1. AlSbSiO₆ (#102): DFT (r2SCAN) electron DOS mass 0.42 m0, hole density-of-states effective mass 1.36 m0, smallest vertical gap to the next band up among states near the conduction band edge 1.00 eV, electron effective mass in the lightest direction 0.41 m0, maximum directional electron effective mass 0.44 m0, splitting between the spin-up and spin-down conduction band minima 0.00 eV
2. TlGa(SO₄)₂F₂ (#14): r²SCAN+rVV10 electron DOS mass 1.07 m0, hole density-of-states effective mass 3.24 m0, smallest vertical gap to the next band up among states near the conduction band edge 0.44 eV, electron effective mass in the lightest direction 1.03 m0, maximum directional electron effective mass 1.23 m0, splitting between the spin-up and spin-down conduction band minima 0.00 eV
3. CaMg₂Mn₂(CN₂)₅ (#2): r²SCAN+rVV10 electron DOS mass 3.47 m0, hole density-of-states effective mass 5.85 m0, smallest vertical gap to the next band up among states near the conduction band edge 0.21 eV, electron effective mass in the lightest direction 1.10 m0, splitting between the spin-up and spin-down conduction band minima 0.00 eV, interband spacing to the next-higher band at the electron band edge 0.36 eV
4. Be2Si3CN4 (P21): a calculation of effective masses (r²SCAN on HSE06's structure, without spin-orbit coupling) electron DOS mass 0.84 m0, hole density-of-states effective mass 1.59 m0, avg. m_h* 1.12 m0, smallest vertical gap to the next band up among states near the conduction band edge 0.01 eV, electron effective mass in the lightest direction 0.37 m0, maximum directional electron effective mass 0.77 m0
5. Mg₂ZnO₃ (#71): DFT (r2SCAN) electron DOS mass 0.33 m0, hole density-of-states effective mass 9.06 m0, electron effective mass in the lightest direction 0.33 m0, maximum directional electron effective mass 0.34 m0, splitting between the spin-up and spin-down conduction band minima 0.00 eV, smallest separation ΔE_min to the next band for near-edge hole states 0.22 eV
6. Ge₁₁Si₅O₃₂ (#65): DFT (r2SCAN) electron DOS mass 0.52 m0, hole density-of-states effective mass 1.89 m0, smallest vertical gap to the next band up among states near the conduction band edge 0.80 eV, electron effective mass in the lightest direction 0.36 m0, maximum directional electron effective mass 2.66 m0, interband spacing to the next-higher band at the electron band edge 0.94 eV
7. Cd₂(OH)₂ClF (#26): r²SCAN+rVV10 electron DOS mass 0.37 m0, hole density-of-states effective mass 6.80 m0, smallest vertical gap to the next band up among states near the conduction band edge 1.60 eV, electron effective mass in the lightest direction 0.35 m0, maximum directional electron effective mass 0.43 m0, splitting between the spin-up and spin-down conduction band minima 0.00 eV
8. Al₂TaSbO₈ (#44): r²SCAN+rVV10 electron DOS mass 0.97 m0, hole density-of-states effective mass 1.63 m0, smallest vertical gap to the next band up among states near the conduction band edge 0.97 eV, electron effective mass in the lightest direction 0.58 m0, maximum directional electron effective mass 3.46 m0, splitting between the spin-up and spin-down conduction band minima 0.00 eV
9. CaMg₂AsP (#13): r²SCAN, without spin-orbit coupling, at 300 K electron DOS mass 1.64 m0, hole density-of-states effective mass 0.62 m0
10. LiCa₂Mg₁₂Ni₄AlO₂₀ (#12): r²SCAN+U+rVV10, without spin-orbit coupling, at 300 K electron DOS mass 4.26 m0, hole density-of-states effective mass 5.25 m0
11. 33R-SiC (#160): a calculation of effective masses (r²SCAN on HSE06's structure, without spin-orbit coupling) electron DOS mass 1.70 m0, hole density-of-states effective mass 2.08 m0, avg. m_h* 1.54 m0, smallest vertical gap to the next band up among states near the conduction band edge 0.36 eV, electron effective mass in the lightest direction 0.36 m0, maximum directional electron effective mass 46.93 m0; vs measured: SiC (phase not stated): electron mass 0.6 m_e; SiC (α, hexagonal, P63mc): hole mass 1 m_e
12. InGeAsO₆ (#163): r²SCAN+rVV10 electron DOS mass 0.25 m0, hole density-of-states effective mass 13.10 m0, smallest vertical gap to the next band up among states near the conduction band edge 2.38 eV, electron effective mass in the lightest direction 0.25 m0, maximum directional electron effective mass 0.27 m0, splitting between the spin-up and spin-down conduction band minima 0.00 eV
13. Zn₂GaO₂N (#36): a calculation of effective masses (r²SCAN on HSE06's structure, without spin-orbit coupling) electron DOS mass 0.19 m0, hole density-of-states effective mass 2.70 m0, avg. m_h* 1.91 m0, smallest vertical gap to the next band up among states near the conduction band edge 3.79 eV, electron effective mass in the lightest direction 0.19 m0, maximum directional electron effective mass 0.20 m0
14. LiLu2AgO4 (P-3m1): r²SCAN+rVV10 electron DOS mass 1.02 m0, hole density-of-states effective mass 11.89 m0, smallest vertical gap to the next band up among states near the conduction band edge 1.74 eV, electron effective mass in the lightest direction 0.84 m0, maximum directional electron effective mass 1.34 m0, splitting between the spin-up and spin-down conduction band minima 0.00 eV
15. Li₂MgC₃ (#118): DFT (r2SCAN) electron DOS mass 1.09 m0, hole density-of-states effective mass 3.15 m0, smallest vertical gap to the next band up among states near the conduction band edge 1.27 eV, electron effective mass in the lightest direction 0.42 m0, maximum directional electron effective mass 0.48 m0, splitting between the spin-up and spin-down conduction band minima 0.00 eV
16. LiGaAlO₂N (#36): a calculation of effective masses (r²SCAN on HSE06's structure, without spin-orbit coupling) electron DOS mass 0.37 m0, hole density-of-states effective mass 2.42 m0, avg. m_h* 0.90 m0, smallest vertical gap to the next band up among states near the conduction band edge 2.60 eV, electron effective mass in the lightest direction 0.35 m0, maximum directional electron effective mass 0.42 m0